rutile O₂V, under uniaxial strain of -2.25% in the [110] direction, other dimensions fixed | DFT (PBEsol) | net magnetic moment μ 0.33 μ_B/atom
C₄H₁₂CuN₂O₄ (P2₁/c, #14), P = 2 GPa | PBEsol+U+SOC | net magnetic moment μ 0.04 μ_B/atom
MnN₂S₂ (P3̄m1, #164) | rev-vdW-DF2 | net magnetic moment μ 0.57 μ_B/atom
BCo₂ (I4/mcm, #140), magnetic ordering: ferromagnetic | AM05 | net magnetic moment μ 0.66 μ_B/atom [experimental value: BCo2 (I4/mcm): saturation moment per atom = 0.507 μB (printed per 3d atom)]
Co₂Fe₅Pt (R3m, #160) | HISS | net magnetic moment μ 2.42 μ_B/atom
IrMn₅ (Cmmm, #65) | DFT (LDA) | net magnetic moment μ 0.00 μ_B/atom
Co₂NiPt (P4/mmm, #123) | SOGGA11 | net magnetic moment μ 1.16 μ_B/atom
BaCaMn₄Sb₄ (Pm, #6) | DFT (PBEsol) | net magnetic moment μ 0.95 μ_B/atom
Fe₂Ni₅Pd (Pbam, #55) | DFT (PBEsol) | net magnetic moment μ 1.18 μ_B/atom
Au₇Co (Fm3̄m, #225) | hybrid DFT (HSE06) (remark: not the ground state) | net magnetic moment μ 0.26 μ_B/atom
Sc2MnRh3 (P-3m1) | DFT (PBEsol) | net magnetic moment μ 0.75 μ_B/atom
Br₄MnRb₂ (Fmmm, #69) | BLYP | net magnetic moment μ 0.00 μ_B/atom
AgCo₃Ru (R3m, #160), cell parameters taken from RuCo₃Cu | DFT (PBEsol) | net magnetic moment μ 0.86 μ_B/atom
CrFCl2 (Immm) | LDA+U | net magnetic moment μ 0.75 μ_B/atom
Co₂PdPt (P4/mmm, #123), under uniaxial strain of +1% in the [001] direction | AM05 | net magnetic moment μ 1.10 μ_B/atom
CmS₂ (P2₁/m, #11) | DFT (LDA) | net magnetic moment μ 0.00 μ_B/atom
CFe₆N₂ (P3̄1m, #162), P = 15 GPa | DFT (r2SCAN) | net magnetic moment μ 1.56 μ_B/atom
Co₆TaTi (Pmm2, #25), (001)-plane biaxial strain: -2% | DFT (r2SCAN) (remark: doubtful) | net magnetic moment μ 0.86 μ_B/atom
C₂CuK₂O₆ (Fdd2, #43) | hybrid DFT (HSE06) | net magnetic moment μ 0.09 μ_B/atom
U3O8 (Cmmm), +2.25% biaxial strain in the (010) plane | WC | net magnetic moment μ 0.18 μ_B/atom
Cs₄MoS₄ (P4̄3m, #215) | DFT (PBEsol) | net magnetic moment μ 0.22 μ_B/atom
AuCrRh₆ (P4/mmm, #123) | AM05 | net magnetic moment μ 0.03 μ_B/atom
ilmenite-type MnGeO3 (R-3), -1% biaxial strain in the (0001) plane | PBEsol+U | net magnetic moment μ 0.00 μ_B/atom
Ag₃Pd₂Rh (P4/mmm, #123) | DFT (LDA) | net magnetic moment μ 0.10 μ_B/atom